Calculated properties

Task: estimate the SevenNet-l3i5+D3(BJ) (machine-learned potential) result for the (110) surface of ZrGeO4 [I41/amd] (4.7 Å film).
Answer: E_surf 1.33 J m⁻²

Task: estimate the HSE06 result for the potassium rubidium gold bromide K2RbAuBr2 [Imm2].
Answer: isotropic shear modulus μ (Hill approximation) 6.59 GPa, Hill-averaged Young's modulus 16.75 GPa, mixing enthalpy with respect to Immm Rb3AuBr2 and Immm K3AuBr2 3.316 meV atom⁻¹, Poisson's ratio (Hill) 0.271, longitudinal wave velocity of the polycrystalline aggregate 2.409 km/s and polycrystalline shear wave velocity 1.351 km/s

Q: What does rVV10 give for H_i[0] in zirconium titanium selenide Zr2TiSe6 [P-3m1] (relative to the pure elements, supercell of 36 atoms)?
A: The E_f is 2.28 eV.

Q: What does r2SCAN give for HfTiCrIr intermetallic [I4/mmm] (remark: doubtful)?
A: The calculated electronic band gap is 0.00 eV.

Task: estimate the r2SCAN+rVV10 result for the (010) surface of Cu2CdGeS3Se [Cm] (thickness t = 11.7 Å).
Answer: E_surf 0.77 J m⁻²

Q: What does SevenNet-0 (machine-learned potential) give for the (100) surface of stannite Cu2HgSiTe4 [I-42m] (15.2 Å film)?
A: The E_surf is 0.34 J m⁻².

Task: estimate the WC result for Mg5Zr4 intermetallic [I4/mmm].
Answer: mean density of states in a window of roughly ±0.2 eV centred on EF 0.722 states/eV per atom

Q: What does AM05+U give for Pt_V in Mg3V2O8 (magnesium orthovanadate) [Cmce] (1/4 substitution) (remark: doubtful)?
A: The calculated largest gap near EF is 1.313 eV.
As measured, undoped Mg3V2O8 (Cmce) has an optical gap of 3.85 eV (fundamental absorption boundary, optical absorption).

Task: estimate the PBEsol result for a (10-10) film of CuIn (about 11 Å thick).
Answer: a 4.476 Å, b-axis lattice constant 5.287 Å, average distance from each atom to its closest neighbor 2.594 Å and geometric thickness (center to center of the outermost atoms) 9.416 Å

Q: What does r2SCAN+D3(BJ) give for a freestanding sheet of iridium platinum sulfide IrPt2S6 [C2/m] (1 ML)?
A: The work function φ is 6.27 eV.

Task: estimate the r2SCAN result for MgSc3In2 intermetallic [P-3m1].
Answer: E_f -0.43 eV per atom

Q: What does vdW-DF2 give for the (10-10) surface of MoCo5 intermetallic [P-62m] (thickness t = 3.8 Å)?
A: The mean density of states in a window of roughly ±0.2 eV centred on EF is 1.778 states/eV per atom, the spin polarisation in the vicinity of the Fermi level is -39.64 % and the max. atomic spin moment ms is 1.374 μB.